First-principles data

Q: What does r2SCAN give for Ca2HfTiN4 (space group P2/m, #10)?
A: The Ti–N nearest-neighbor distance is 2.15 Å, the Hf–N nearest-neighbor distance is 2.20 Å and the Ca–N nearest-neighbor distance is 2.42 Å.

Task: estimate the r2SCAN result for CaAg2AlF8 (space group P2/m, #10).
Answer: Al–F nearest-neighbor distance 1.82 Å, Ag–F nearest-neighbor distance 2.21 Å and Ca–F nearest-neighbor distance 2.22 Å

Q: What does r2SCAN+rVV10 give for La8P3Se4F (space group R-3m, #166)?
A: The La–P nearest-neighbor distance is 2.92 Å, the La–F nearest-neighbor distance is 2.96 Å and the La–Se nearest-neighbor distance is 3.04 Å.

Task: estimate the r2SCAN result for Ca2IrZn2 (space group C2/m, #12).
Answer: Ir–Zn nearest-neighbor distance 2.48 Å and Ca–Ir nearest-neighbor distance 3.00 Å

Task: estimate the r2SCAN result for Sc3SbO7 (space group Cmcm, #63).
Answer: Sb–O nearest-neighbor distance 1.95 Å and Sc–O nearest-neighbor distance 2.05 Å

Task: estimate the r2SCAN+rVV10 result for Cs2AmCl6 (space group I4/mmm, #139).
Answer: Am–Cl nearest-neighbor distance 2.57 Å and Cs–Cl nearest-neighbor distance 3.68 Å

Task: estimate the r2SCAN+rVV10 result for TlVCl6 (space group R-3, #148).
Answer: V–Cl nearest-neighbor distance 2.26 Å and Tl–Cl nearest-neighbor distance 3.30 Å

Q: What does r2SCAN give for Pr3SiN3Se2 (space group R-3)?
A: The Si–N nearest-neighbor distance is 1.72 Å, the Pr–N nearest-neighbor distance is 2.32 Å and the Pr–Se nearest-neighbor distance is 2.99 Å.

Task: estimate the r2SCAN result for TiMoC2 (space group R-3m, #166).
Answer: Ti–C nearest-neighbor distance 2.16 Å and Mo–C nearest-neighbor distance 2.18 Å

Task: estimate the r2SCAN+rVV10 result for CmH2I (space group R-3m).
Answer: Cm–H nearest-neighbor distance 2.27 Å and Cm–I nearest-neighbor distance 3.16 Å

Q: What does r2SCAN+rVV10 give for C16H11N3PtS4 (space group P-1, #2)?
A: The C–H nearest-neighbor distance is 1.07 Å, the distance between nearest carbon atoms is 1.20 Å, the C–N nearest-neighbor distance is 1.27 Å, the C–S nearest-neighbor distance is 1.74 Å and the Pt–N nearest-neighbor distance is 2.04 Å.

Q: What does r2SCAN+rVV10 give for C7H7NO (space group P21/c, #14)?
A: The C–H nearest-neighbor distance is 1.08 Å, the C–O nearest-neighbor distance is 1.21 Å, the distance between nearest carbon atoms is 1.37 Å and the C–N nearest-neighbor distance is 1.38 Å.

Q: What does r2SCAN give for CuCr5Se8 (space group F-43m, #216)?
A: The Cu–Se nearest-neighbor distance is 2.41 Å and the Cr–Se nearest-neighbor distance is 2.44 Å.

Task: estimate the r2SCAN+U result for FrCrF6 (space group C2/m).
Answer: Cr–F nearest-neighbor distance 1.76 Å and Fr–F nearest-neighbor distance 3.17 Å

Q: What does r2SCAN give for RhPd2Cu5 (space group I4/mmm)?
A: The distance between nearest copper atoms is 2.51 Å, the Rh–Cu nearest-neighbor distance is 2.51 Å and the Pd–Cu nearest-neighbor distance is 2.59 Å.

Q: What does r2SCAN+rVV10 give for C14H17NO2S3 (space group P-1)?
A: The C–H nearest-neighbor distance is 1.08 Å, the distance between nearest carbon atoms is 1.39 Å, the C–N nearest-neighbor distance is 1.39 Å, the O–S nearest-neighbor distance is 1.43 Å and the C–S nearest-neighbor distance is 1.65 Å.

Q: What does r2SCAN+rVV10 give for Rb3Ag2CeCl9 (space group P-3m1, #164)?
A: The Ag–Cl nearest-neighbor distance is 2.59 Å, the Ce–Cl nearest-neighbor distance is 2.63 Å and the Rb–Cl nearest-neighbor distance is 3.32 Å.

Q: What does r2SCAN give for MgPt2In (space group P4/mmm, #123)?
A: The Mg–Pt nearest-neighbor distance is 2.82 Å and the Pt–In nearest-neighbor distance is 2.82 Å.

Task: estimate the r2SCAN result for RbAg2F7 (space group C2/c, #15).
Answer: Ag–F nearest-neighbor distance 1.90 Å and Rb–F nearest-neighbor distance 2.87 Å

Task: estimate the r2SCAN result for Sc7BiP5 (space group Cmcm).
Answer: Sc–P nearest-neighbor distance 2.55 Å and Sc–Bi nearest-neighbor distance 2.97 Å

Q: What does r2SCAN give for Ca2ZnSnF8 (space group P2/m, #10)?
A: The Zn–F nearest-neighbor distance is 2.04 Å, the Ca–F nearest-neighbor distance is 2.29 Å and the Sn–F nearest-neighbor distance is 2.37 Å.

Q: What does r2SCAN+rVV10 give for LaZn2Sb2 (space group P-3m1)?
A: The Zn–Sb nearest-neighbor distance is 2.70 Å and the La–Sb nearest-neighbor distance is 3.30 Å.

Q: What does r2SCAN+rVV10 give for Cu2HfTe3 (space group P21/m)?
A: The Cu–Te nearest-neighbor distance is 2.62 Å, the distance between nearest copper atoms is 2.63 Å and the Hf–Te nearest-neighbor distance is 2.71 Å.

Task: estimate the r2SCAN result for CsTc(O2)2NCl (space group P212121, #19).
Answer: distance between nearest oxygen atoms 1.42 Å, Tc–N nearest-neighbor distance 1.61 Å, Tc–Cl nearest-neighbor distance 2.36 Å and Cs–O nearest-neighbor distance 3.12 Å